Simulation summary

| compound | symmetry | case | functional | result |
|---|---|---|---|---|
| Li2PdH4 | I4/mmm | - | r2SCAN | V/N 9 Å³ per atom |
| B2 NiMn | Pm-3m | +3% uniaxial strain along [111] | PBEsol | mean density of states in a window of roughly ±0.2 eV centred on EF 0.785 states/eV per atom; avg. Fermi velocity vF 3.232 10⁵ m/s; spin polarisation near the Fermi level -64.54 %; maximum local spin moment 3.445 μB; ΔE vs. the undeformed cell 8.711 meV atom⁻¹; uniaxial stress (tension positive) 7.628 GPa |
| SnGe7Si4 | P3m1 | - | r2SCAN | calculated band gap 0.0 eV |
| GaAu2Sb | R-3m | - | PBEsol | V/N 20 Å³ per atom |